Q: What does ωB97M-V//ωB97X-D3(BJ) give for the gas-phase dissociation Ta(NtBu)Cl⁻ → TaCl⁻ + NtBu (remark: not checked against measurements; includes a large, rough spin-orbit shift)?
A: The dissociation energy (T = 0 K) is 6.40 eV.

Q: What does ωB97M-V//ωB97X-D3(BJ) give for the gas-phase dissociation SnHMe2⁺ → SnMe2⁺ + H (remark: not checked against measurements)?
A: The dissociation energy (T = 0 K) is 2.95 eV.